Simulation summary

ωB97X-D3(BJ) run on gaseous NClBr2, name: dibromochloroamine finished: ZPE correction = 0.162 eV
ωB97X-D3(BJ) run on reactant complex of the gas-phase protolysis CuCl + (CH3)2NNH2 → Cu(CH3N(CH3)NH) + HCl, singlet finished: separation of the hydrogen and chlorine atoms between which the reaction forms a bond = 4.53 Å, MBO(H–Cl) for the bond formed during the reaction = 0.00